DFT results

transition-state theory on optB88-vdW//r²SCAN+rVV10 predicts that H2 adsorbed on β-Si3N4(0001) with 6.0 OH and 6.0 NH per nm², carrying the product of O-H* + MoOF4 → O-MoOF3* + HF (1.50 nm² cell) (remark: not checked against measurements; the precursor's own reaction is doubtful; the slab has a lower form) has a log10 of the molecular desorption rate constant in s⁻¹ at 450 °C of 13.1.

PBEsol ΔSCF on r²SCAN+rVV10 geometries predicts that an O atom (bonded to O and Si of the surface) of adsorbed atomic O on amorphous SiO2 with a surface Si-CH3 density of 4.1 nm⁻² (coverage 0.69 per nm²) (remark: not checked against measurements; one small patch, and a learned potential made the glass; at best metastable, as a reacted form is lower; a bond of the surface opens; less sure, as electrons probably drifted into a level that the hole pulls down) has an O 1s CLS relative to O coordinated to 2 H in an isolated H2O molecule of -1.74 eV.

r²SCAN+rVV10 predicts that polar orthorhombic (Pca21) HfO2 (clamped to the polar phase's (001) plane at +2% biaxial strain, in its own lowest orientation) has a Q_Bader(Hf), mean of 2.73 e and a Q_Bader(O), mean of -1.37 e.

harmonic transition-state theory on rev-vdW-DF2 gives C2H5* → C2H4* + H* on the Ni/Si-terminated NiSi(010) surface (lattice parameters b < a < c) (remark: this method missed its lab check on barriers) a base-10 logarithm of the forward reaction rate constant in s⁻¹ at 200 °C of -0.1, a base-10 logarithm of the forward reaction rate constant in s⁻¹ at 300 °C of 2.1, a base-10 logarithm of the forward reaction rate constant in s⁻¹ at 400 °C of 3.6 and a log10 of the reverse rate coefficient in s⁻¹ per surface site at 300 °C, for unit coverages of the reacting species of -1.3.

DD-PBE0 gives a peroxo species hosting self-trapped holes (charge state +2) in amorphous In-Ga-Zn-O (cation composition 3:2:1) (on atoms within a few Å of an O site at the top of the valence band, originally bonded to Ga at 1.96 Å, Zn at 1.97 Å, Zn at 2.04 Å, In at 2.32 Å, Fermi level at the conduction band minimum, against the perfect film) (remark: a learned potential made the glass; not checked against measurements, and a related check on crystals missed; one site in one model) a formation energy at charge +2 of 3.53 eV.

PBE0-D3(BJ) gives the gas-phase reaction AlH2(NHMe) → AlH + MeNH2 (remark: not checked against measurements) an enthalpy of reaction at 298 K of 214.8 kJ mol⁻¹ and a reaction entropy at a temperature of 298 K and a pressure of 1 bar of 136 J/(mol K).

scalar-relativistic CCSD(T) predicts that an isolated Rh⁰–Pt⁰ atom pair (lowest electronic state found, relative to the separate atoms) (remark: not checked against measurements; lacks spin-orbit coupling, which matters here) has an interaction energy at a separation of 1.1 Å of 156.3 eV, an interaction energy at a separation of 1.2 Å of 97.20 eV, an interaction energy at a separation of 1.3 Å of 60.76 eV, an interaction energy at a separation of 1.4 Å of 36.91 eV, an interaction energy at a separation of 1.5 Å of 21.72 eV and an interaction energy at a separation of 1.6 Å of 12.15 eV.

HSE06 on r²SCAN geometries gives an O atom (bonded to 3 In; 3.00 Å from the defect) at an O vacancy (charge +2; the missing O was bonded to 2 In and 1 Ga; nearest metals Ga at 1.8 Å, In at 2.5 Å, In at 2.6 Å, In at 2.9 Å and In at 3.4 Å) in amorphous indium gallium oxide with an atomic In:Ga ratio of 2:1 (remark: such values missed their lab check; a learned potential made the glass; includes a lasting rearrangement of the glass) a ¹⁷O C_Q of 4.31 MHz.

RPBE gives W at the (11-23)[1-100] symmetric tilt grain boundary in hcp Ru (1.21 solute atoms per nm²) (remark: the same calculation in r2SCAN missed its lab check) a most negative segregation energy among the sites, from the most stable site in bulk Ru (negative = attractive) of -0.27 eV.

ωB97M-V//ωB97X-D3(BJ) predicts that Nb(SH)4⁺ → SH⁺ + Nb(SH)3 (gas phase) (remark: not checked against measurements) has a dissociation energy at 0 K of 6.35 eV.

r²SCAN with semicore states gives an In atom (bonded to 4 O at 2.03 to 2.16 Å) in low-density amorphous InGaZnO4 (4.75 g/cm³) (defect-free, quenched sample 1) (remark: such values missed their lab check, which had only other elements; a learned potential made the glass) a ¹¹⁵In quadrupolar coupling constant C_Q of -400 MHz.

HSE06 + a hydrogenic model with r²SCAN's band mass predicts that a Li_i center in c-BN (remark: a lower state may be missing; the host's gap may be too narrow; this method missed its lab check) has an E(+/0) - E_VBM of 5.68 eV and a donor ionization energy (+/0) of 0.11 eV.

HSE06 predicts that an O vacancy near the interface of amorphous HfO2 on amorphous Al2O3 (1.9 Å into the amorphous Al2O3 from interface 2, at a site bonded to 3 Al + 1 Hf) (remark: one site in one model; a metastable level; a nearby site is lower; a lower state of another sort isn't counted; not converged with the cell's size; a lower structure may be missing; this method missed its lab check; includes rebonding) has an unrelaxed trap level (+1 → +2, initial-state geometry) above the valence band top of amorphous HfO2 of 2.43 eV, a reorganization energy in the final charge state, q = +1 → +2 of 2.05 eV and a ΔQ = (Σ mi ΔR_i²)^½ between charge states +2 and +1 of 5.0 amu^½ Å.

LC-ωPBE-D3(BJ)/SMD//B3LYP-D4 predicts that the solution-phase reaction H2O + Si2H6 → SiH2(OH)(SiH3) + H2 (solvent: water) (undissociated molecules at 1 mol/L in pure water, no explicit solvent) (remark: checked against only a few measurements) has a reaction free energy at 25 °C of -44.6 kJ mol⁻¹.

RPBE gives Ag at the Cu(111)/N-terminated wurtzite AlN(000-1) coincidence interface (one solute atom per 0.72 nm², matched at 13:9 surface cells, rotated by 13.9°, AlN strained by -2.2% and -2.2%) (remark: the same calculation in r2SCAN missed its lab check; an idealized interface, with no sites tried inside the AlN; the fracture surfaces are metastable; the conductor would break within itself first; includes a transfer of charge that parted faces wouldn't have) a change in Griffith work of interfacial separation per solute atom (Rice-Wang, negative if embrittling), solute on the AlN fracture surface of -0.48 eV.

r²SCAN ΔSCF on r²SCAN+rVV10 geometries gives a Cl atom (in Cl3HMoO; bonded to Mo; one of 3 alike) of the adsorbed product of the step O-MoCl4* + H2O → O-MoCl3(OH)* + HCl (earlier: MoCl5 binds at O-H and loses Cl as HCl) on hydroxylated α-Al2O3(0001), with 15.3 bridging OH per nm² (coverage 0.73 per nm²) (remark: not checked against measurements; the product may have lower forms) a chemical shift ΔEb of the chlorine 2p3/2 binding energy relative to chlorine bonded to hydrogen in HCl vapour of -4.61 eV, a Cl 2p3/2 XPS shift due to initial-state effects, relative to H-bound Cl in HCl vapor of -1.97 eV and a final-state term of ΔBE(Cl 2p3/2) vs. gas-phase HCl (reference Cl bonded to H) of -2.64 eV.